Simulation summary

1. RbBeVO<sub>4</sub> (Pna2<sub>1</sub>, orthorhombic): r²SCAN mean atomic volume 15 A^3/atom
2. 6H-perovskite Ba<sub>3</sub>LuIr<sub>2</sub>O<sub>9</sub>: r²SCAN mean Bader atomic volume of barium 22.3 Å^3, mean Bader atomic volume of lutetium 11.1 Å^3, mean Bader atomic volume of iridium 11.2 Å^3, mean Bader atomic volume of oxygen 12.6 Å^3
3. Y4AuSeS2 (P2/m): r²SCAN hyperbolic bandwidth 0.00 eV, ⟨ε<sub>2</sub>^inter⟩ (800–2500 nm) 24
4. LiLa2US6 (P2_1/c): r2SCAN shifted to the HSE06 gap refractive index n for 589 nm light polarised at 24° to the c axis 2.56, 589 nm refractive index along an indicatrix axis inclined at 57° to a 2.59, b-axis refractive index at 589 nm 2.60
5. Sc4FeRh (C2/c): r²SCAN logarithmic volume derivative of the magnetic moment 1.36, bulk modulus 70.3 GPa
6. Mg<sub>4</sub>Ag<sub>5</sub>Zn (P4/mmm, tetragonal): r²SCAN ΔH<sub>f</sub> -0.2 eV per atom
7. CaRh<sub>2</sub>Sn (Fm-3m, cubic): r²SCAN rhodium 4d occupation number per atom 8.7, centroid of the occupied Rh 4d PDOS (E<sub>F</sub> = 0) -2.50 eV, tin 5s occupation number per atom 1.4, centroid of the occupied Sn 5s PDOS (E<sub>F</sub> = 0) -8.37 eV, tin 5p occupation number per atom 2.9, centroid of the occupied Sn 5p PDOS (E<sub>F</sub> = 0) -3.74 eV
8. Ca<sub>8</sub>Al<sub>2</sub>Ge (Immm, orthorhombic): r²SCAN aluminum 3p occupation number per atom 3.9, centroid of the occupied Al 3p PDOS (E<sub>F</sub> = 0) -1.18 eV, germanium 4s occupation number per atom 1.7, centroid of the occupied Ge 4s PDOS (E<sub>F</sub> = 0) -8.27 eV, germanium 4p occupation number per atom 4.3, centroid of the occupied Ge 4p PDOS (E<sub>F</sub> = 0) -1.99 eV
9. CsTl<sub>2</sub>(CO<sub>3</sub>)<sub>2</sub> (P-1, triclinic): r²SCAN C–O nearest-neighbor distance 1.27 Å, Tl–O nearest-neighbor distance 2.37 Å, Cs–O nearest-neighbor distance 3.08 Å
10. Hf4InAlC2 (P-6m2): r²SCAN ρ × λ (worst axis) 58.7 ×10⁻¹⁶ Ω m²
11. ScCuB (Cmcm, orthorhombic): r²SCAN ⟨ε<sub>2</sub>^inter⟩ (800–2500 nm) 9.9
12. LaYPd<sub>2</sub>As<sub>2</sub> (P-3m1, trigonal): r²SCAN palladium 4d occupation number per atom 9.3, centroid of the occupied Pd 4d PDOS (E<sub>F</sub> = 0) -3.76 eV, arsenic 4s occupation number per atom 1.5, centroid of the occupied As 4s PDOS (E<sub>F</sub> = 0) -11.79 eV, arsenic 4p occupation number per atom 3.8, centroid of the occupied As 4p PDOS (E<sub>F</sub> = 0) -3.66 eV
13. Sr<sub>4</sub>PtO<sub>6</sub> (R-3c, rhombohedral): r²SCAN pressure derivative of the band gap 9.7 meV/GPa, calculated dE_g/d ln V -1.02 eV, calculated change in the smallest direct energy gap per unit volumetric strain -1.02 eV, bulk modulus 105 GPa
14. FeSb2O4 (P42/mbc): r2SCAN+U T<sub>N</sub> 30 K, mean-field ordering temperature 55 K, Θ<sub>CW</sub> -70 K, magnon bandwidth 7.0 meV, spin-wave velocity v<sub>sw</sub> (maximum) 3.1 km/s, smallest spin wave velocity 2.4 km/s [experiment: Néel temperature 46 K]
15. Li<sub>4</sub>OCl<sub>2</sub> (I4/mmm, tetragonal): r²SCAN ΔH<sub>f</sub> -2.0 eV per atom
16. Rb<sub>2</sub>MgZr<sub>2</sub>Se<sub>6</sub> (C2/m, monoclinic): r2SCAN+rVV10 electric field gradient V<sub>zz</sub> at Rb -5.90 ×10²¹ V/m², asymmetry parameter of the electric field gradient at Rb 0.05, magnitude of C<sub>Q</sub>(Rb) 19.0 MHz, highest-frequency Rb NQR line 9.52 MHz, electric field gradient V<sub>zz</sub> at Mg -0.153 ×10²¹ V/m², asymmetry parameter of the electric field gradient at Mg 0.32